Calculated properties

Q: What does r²SCAN+SOC give for the (11-20) face of ZnLiNaTe2 (space group #156) (8.8 Å film)?
A: The CBM depth below vacuum is 2.89 eV.

Q: What does PBEsol+D3 give for the (10-10) face of BiInCs2I6 (space group #148) (10.2 Å film)?
A: The CBM depth below vacuum is 4.04 eV.

Q: What does PBEsol+D3(BJ) give for a (100)-cut slab of Na3H2I (about 9 Å thick (on the ordered crystal's own axes), with Ag for the outermost Na)?
A: The CBM depth below vacuum is 3.49 eV.

Q: What does DFT (PBEsol) give for the (010) face of Au2ThK2Te4 (space group #12) (9.1 Å film)?
A: The CBM depth below vacuum is 3.39 eV.